LDA gives La,Si-codoped polar orthorhombic (Pca2_1) Hf0.5Zr0.5O2 with La on 6.25% and Si on 3.12% of the cation sites and compensating vacancies on 1.56% of the O sites (zero stress, one Zr15Hf14La2SiO63 special quasirandom structure (SQS)) (remark: not checked against measurements) a B_VRH of 205 GPa and a Hill-averaged shear modulus of 93 GPa.
HSE06 gives Ca-doped polar orthorhombic HfO2 (Pca2₁) with Ca on 6.25% of cation sites and charge-compensating vacancies on 3.12% of O sites (zero stress, one Hf30Ca2O62 special quasirandom structure (SQS)) (remark: not checked against measurements) a B_VRH of 205 GPa and a Hill-averaged shear modulus of 103 GPa.
r2SCAN predicts that La,Al-codoped polar orthorhombic (Pca2_1) HfO2 with La on 3.12% and Al on 3.12% of the cation sites and compensating vacancies on 1.56% of the O sites (zero stress, one Hf30LaAlO63 special quasirandom structure (SQS)) (remark: not checked against measurements) has a B_VRH of 200 GPa and a Hill-averaged shear modulus of 109 GPa.
r2SCAN+rVV10 predicts that polar orthorhombic (Pca21) ZrO2 with Gd on 3.12% of the cation sites and Ta on 3.12% of the cation sites (zero stress, one Zr30GdTaO64 special quasirandom structure (SQS)) (remark: not checked against measurements) has a B_VRH of 207 GPa and a Hill-averaged shear modulus of 107 GPa.
r2SCAN+rVV10 predicts that monoclinic HfO2, space group P21/c, doped with cadmium (9.38% of cation sites) and containing 4.69% compensating oxygen vacancies (zero stress, one Hf29Cd3O61 special quasirandom structure (SQS)) (remark: not checked against measurements) has a B_VRH of 197 GPa and a Hill-averaged shear modulus of 89 GPa.
PBEsol gives Si-doped polar orthorhombic (Pca2_1) Hf0.5Zr0.5O2 with Si on 3.12% of the cation sites and uncompensated vacancies on 3.12% of the O sites (zero stress, one Zr16Hf15SiO62 special quasirandom structure (SQS)) (remark: not checked against measurements) a B_VRH of 190 GPa and a Hill-averaged shear modulus of 100 GPa.
r2SCAN+rVV10 gives P42/nmc tetragonal ZrO2, Dy on 12.5% of cation sites, compensating O vacancies on 3.12% of O sites (zero stress, one Zr28Dy4O62 special quasirandom structure (SQS)) (remark: not checked against measurements) a B_VRH of 189 GPa and a Hill-averaged shear modulus of 64 GPa.
r2SCAN+rVV10 predicts that P42/nmc tetragonal ZrO2 containing 12.5% aluminum and 6.25% molybdenum on the metal sites (zero stress, one Zr26Al4Mo2O64 special quasirandom structure (SQS)) (remark: not checked against measurements; the tetragonal cell is distorted, and is tetragonal only on average) has a B_VRH of 184 GPa and a Hill-averaged shear modulus of 67 GPa.
LDA predicts that polar orthorhombic (Pca21) ZrO2 with Ce on 9.38% of the cation sites (stress-free, one quasi-random Zr29Ce3O64 cell) (remark: not checked against measurements) has a B_VRH of 224 GPa and a Hill-averaged shear modulus of 102 GPa.
r2SCAN+rVV10 gives m-phase HfO2 (P21/c), Mo dopant at 12.5% of cation sites, compensating cation vacancies at 6.25% of cation sites (zero stress, one Hf26Mo4O64 special quasirandom structure (SQS)) (remark: not checked against measurements) a B_VRH of 155 GPa and a Hill-averaged shear modulus of 83 GPa.
r2SCAN+rVV10 gives Fe-doped polar orthorhombic ZrO2 (Pca2₁) with Fe on 12.5% of cation sites and charge-compensating vacancies on 3.12% of O sites (zero stress, one Zr28Fe4O62 special quasirandom structure (SQS)) (remark: not checked against measurements) a B_VRH of 179 GPa and a Hill-averaged shear modulus of 82 GPa.
LDA gives Cd-doped polar orthorhombic HfO2 (Pca2₁) with Cd on 6.25% of cation sites and charge-compensating vacancies on 3.12% of O sites (zero stress, one Hf30Cd2O62 special quasirandom structure (SQS)) (remark: not checked against measurements) a B_VRH of 223 GPa and a Hill-averaged shear modulus of 104 GPa.
r2SCAN+rVV10 gives t-ZrO2 (space group P42/nmc) with 6.25% Mo on the cation sublattice and 3.12% compensating cation vacancies per cation site (zero stress, one Zr29Mo2O64 special quasirandom structure (SQS)) (remark: not checked against measurements; the tetragonal cell is distorted, and is tetragonal only on average) a B_VRH of 172 GPa and a Hill-averaged shear modulus of 62 GPa.
r2SCAN+rVV10 predicts that polar orthorhombic (Pca21) ZrO2 with N on 6.25% of the anion sites and compensating vacancies on 3.12% of the O sites (stress-free, Zr32O58N4 cell) (remark: not checked against measurements; the polar phase is strongly distorted; a more distorted form of the stress-free polar phase is lower) has a B_VRH of 219 GPa and a Hill-averaged shear modulus of 97 GPa.
r2SCAN+rVV10 predicts that Y,Gd-codoped polar orthorhombic (Pca2_1) HfO2 with Y on 6.25% and Gd on 6.25% of the cation sites and compensating vacancies on 3.12% of the O sites (zero stress, one Hf28Y2Gd2O62 special quasirandom structure (SQS)) (remark: not checked against measurements) has a B_VRH of 212 GPa and a Hill-averaged shear modulus of 95 GPa.
PBEsol predicts that Lu-doped polar orthorhombic HfO2 (Pca2₁) with Lu on 6.25% of cation sites and charge-compensating vacancies on 1.56% of O sites (zero stress, one Hf30Lu2O63 special quasirandom structure (SQS)) (remark: not checked against measurements) has a B_VRH of 215 GPa and a Hill-averaged shear modulus of 105 GPa.
HSE06 predicts that polar orthorhombic (Pca21) ZrO2 with Y on 3.12% of the cation sites and Nb on 3.12% of the cation sites (zero stress, one Zr30YNbO64 special quasirandom structure (SQS)) (remark: not checked against measurements) has a B_VRH of 201 GPa and a Hill-averaged shear modulus of 106 GPa.
r2SCAN predicts that polar orthorhombic (Pca21) Hf0.5Zr0.5O2 with Ga on 6.25% of the cation sites and F on 3.12% of the anion sites (stress-free, one quasi-random Hf15Zr15Ga2O62F2 cell) (remark: not checked against measurements) has a B_VRH of 193 GPa and a Hill-averaged shear modulus of 99 GPa.
LDA gives Al,Gd-codoped polar orthorhombic (Pca2_1) Hf0.5Zr0.5O2 with Al on 6.25% and Gd on 6.25% of the cation sites and compensating vacancies on 3.12% of the O sites (zero stress, one Hf14Zr14Al2Gd2O62 special quasirandom structure (SQS)) (remark: not checked against measurements; uncertain, as one strain is very soft) a B_VRH of 196 GPa and a Hill-averaged shear modulus of 57 GPa.
LDA predicts that polar orthorhombic (Pca21) ZrO2 with Gd on 18.8% of the cation sites and compensating vacancies on 4.69% of the O sites (stress-free, one quasi-random Zr26Gd6O61 cell) (remark: not checked against measurements; the polar phase is strongly distorted; a more distorted form of the stress-free polar phase is lower) has a B_VRH of 198 GPa and a Hill-averaged shear modulus of 79 GPa.
r2SCAN gives Pca2₁ HfO2 with Zr on 25% of cation sites, the dopants filling neighbouring cation planes one after another along a (fully relaxed Hf24Zr8O64 supercell) (remark: not checked against measurements) a B_VRH of 219 GPa and a Hill-averaged shear modulus of 116 GPa.
r2SCAN+rVV10 predicts that t-ZrO2 (space group P42/nmc) with 12.5% Mo on the cation sublattice and 6.25% compensating cation vacancies per cation site (zero stress, one Zr26Mo4O64 special quasirandom structure (SQS)) (remark: not checked against measurements; the tetragonal cell is distorted, and is tetragonal only on average) has a B_VRH of 168 GPa and a Hill-averaged shear modulus of 52 GPa.
HSE06 gives polar orthorhombic Hf0.25Zr0.75O2 (space group Pca2₁) (zero stress, one Zr24Hf8O64 special quasirandom structure (SQS)) (remark: not checked against measurements) a B_VRH of 213 GPa and a Hill-averaged shear modulus of 112 GPa.
r2SCAN predicts that Sr-doped polar orthorhombic ZrO2 (Pca2₁) with Sr on 3.12% of cation sites and charge-compensating vacancies on 1.56% of O sites (zero stress, one Zr31SrO63 special quasirandom structure (SQS)) (remark: not checked against measurements) has a B_VRH of 196 GPa and a Hill-averaged shear modulus of 99 GPa.
r2SCAN+rVV10 predicts that tetragonal (P42/nmc) ZrO2 with Ca on 3.12% of the cation sites, compensating vacancies on 1.56% of the O sites and uncompensated vacancies on 3.12% of the O sites (stress-free, one quasi-random Zr31CaO61 cell) (remark: not checked against measurements) has a B_VRH of 189 GPa and a Hill-averaged shear modulus of 71 GPa.
PBEsol predicts that Y-doped polar orthorhombic HfO2 (Pca2₁) with Y on 12.5% of cation sites and charge-compensating vacancies on 3.12% of O sites (zero stress, one Hf28Y4O62 special quasirandom structure (SQS)) (remark: not checked against measurements) has a B_VRH of 203 GPa and a Hill-averaged shear modulus of 87 GPa.
r2SCAN+rVV10 gives O-deficient t-ZrO2 (P42/nmc) with 6.25% of O sites vacant and uncompensated (fully relaxed Zr32O60 supercell) (remark: not checked against measurements) a B_VRH of 194 GPa and a Hill-averaged shear modulus of 77 GPa.
PBEsol predicts that Gd-doped polar orthorhombic Hf0.25Zr0.75O2 (Pca2₁) with Gd on 12.5% of cation sites and charge-compensating vacancies on 3.12% of O sites (zero stress, one Zr21Hf7Gd4O62 special quasirandom structure (SQS)) (remark: not checked against measurements; the polar phase is strongly distorted; a more distorted form of the stress-free polar phase is lower; uncertain, as one strain is very soft) has a B_VRH of 185 GPa and a Hill-averaged shear modulus of 70 GPa.
r2SCAN+rVV10 predicts that monoclinic P21/c HfO2 co-doped with Sc (6.25%) and Ta (6.25%) on the cation sublattice (zero stress, one Hf28Sc2Ta2O64 special quasirandom structure (SQS)) (remark: not checked against measurements) has a B_VRH of 190 GPa and a Hill-averaged shear modulus of 103 GPa.
LDA gives polar orthorhombic (Pca21) ZrO2 with Pb on 9.38% of the cation sites and compensating vacancies on 4.69% of the O sites (stress-free, one quasi-random Zr29Pb3O61 cell) (remark: not checked against measurements) a B_VRH of 170 GPa and a Hill-averaged shear modulus of 85 GPa.
r2SCAN+rVV10 predicts that polar orthorhombic (Pca21) Hf0.5Zr0.5O2 with N on 1.56% of the anion sites and F on 1.56% of the anion sites (zero stress, one Hf16Zr16O62NF special quasirandom structure (SQS)) (remark: not checked against measurements) has a B_VRH of 222 GPa and a Hill-averaged shear modulus of 114 GPa.
r2SCAN+rVV10 predicts that polar orthorhombic (Pca21) Hf0.5Zr0.5O2 with Y on 12.5% of the cation sites and W on 6.25% of the cation sites (zero stress, one Hf13Zr13Y4W2O64 special quasirandom structure (SQS)) (remark: not checked against measurements) has a B_VRH of 191 GPa and a Hill-averaged shear modulus of 100 GPa.